Simulation summary

DFT-r2SCAN run on O vacancy with added 2 H near the interface of amorphous SiO₂ on amorphous InGaZnO₄ (model 2), 2.3 Å into the amorphous InGaZnO4 from interface 1 (remark: one site in one model; the defect moves or rebonds away from this site; an unsure charge correction; a lower structure may be missing; the passivant doesn't stay bonded at the defect; its depth differs with its charge; not checked against measurements) finished: passivation energy with respect to molecular H₂ for EF at midgap of amorphous InGaZnO₄ (exothermic < 0) = -3.04 eV
PBE0-D3(BJ)//ωB97X-D3(BJ) run on gas-phase oxidative addition Rh(EtCp)(CO) + Si2H6 → Rh(EtCp)(SiH3)2(CO) (remark: the same calculation in ωB97M-V missed its lab check on transition metals' reaction enthalpies) finished: ΔrH(298 K) = -263.1 kJ mol⁻¹
DFT-PBEsol run on MgO:Be (rock salt, 2 Be_Mg in 16 f.u.), one quasi-random cell, (111) film clamped to the lattice of TiN, space group P1, pseudocubic axes a ≤ b ≤ c (remark: not checked against measurements; includes local shifts around the defects) finished: mean polar off-centring of magnesium along the a axis = 0.027 angstrom, mean Mg polar displacement ⟨ub⟩ = 0.027 angstrom, mean Mg polar displacement along the c axis = 0.013 angstrom, polarization estimated from nominal ionic charges = 19.5 μC/cm²
r²SCAN+rVV10 run on CO on Si(111) whose top Si atoms each carry one CH₃, coverage 0.87 per nm², intact (remark: not checked against measurements) finished: binding energy to the surface (negative if bound) = -0.10 eV
ωB97M-V/SMD//B3LYP-D4 run on the aqueous cleavage of the Ti-N bond of Ti(OH)3-NHTi(OH)3 (a cluster model of the oxidised surface of a nitride of Ti) by H2SO4, 3 further explicit waters, etchant at 1 mol/L, its parts already together, a path on which the metal first binds the new group (remark: this method missed its lab check; includes the metal's uptake of water; the metal may hold too few waters; forms with a further bridge, which can be much lower, were left out) finished: reactant-complex free energy at 25 °C, referenced to the free reactants = -55.8 kJ mol⁻¹, Gibbs free energy change at 25 °C from the separated reactants to transition state 1 (Ti-O bond-forming step) = -50.1 kJ mol⁻¹, Gibbs free energy at 25 °C of intermediate Int1 (after the metal binds a new ligand other than water, before bond cleavage) referenced to the infinitely separated reactants = -96.2 kJ mol⁻¹, G_rel(TS2) at 25 °C (Ti–O bond making, isolated reactants = 0) = -67.0 kJ mol⁻¹, Gibbs energy of the 2nd intermediate with respect to the infinitely separated reactants at 25 °C (bond retained, new group other than water coordinated to the metal) = -95.8 kJ mol⁻¹, free energy of the product complex with respect to the isolated reactants at 25 °C = -135.6 kJ mol⁻¹
r²SCAN on r²SCAN+rVV10 geometries run on a-SiO₂, one N2 molecule, at one cell's lowest site, centred 3.4 Å from the nearest atom of the undisturbed glass, closest contact N to O 3.27 Å (remark: not checked against measurements; a learned potential made the glass) finished: incorporation energy relative to the isolated gas species (negative if bound) = -0.10 eV
optB88-vdW//rev-vdW-DF2 run on loss of one H atom from adsorbed CH₃CH(CH₃)NC(CH₃)NC(CH₂)CH₃ to the Cu(111) surface, leaving CH₃CH(CH₃)NC(CH₃)NC(CH₂)CH₂* and H* (remark: not checked against measurements) finished: reaction energy for separately adsorbed reactants and products = 0.40 eV
ωB97X-D3(BJ) run on gaseous SeH⁺, triplet, cation of: selenium monohydride finished: Se partial atomic charge (Hirshfeld) = 0.85 e, H partial atomic charge (Hirshfeld) = 0.15 e, unpaired spin population on selenium from Hirshfeld analysis = 1.96, unpaired spin population on hydrogen from Hirshfeld analysis = 0.04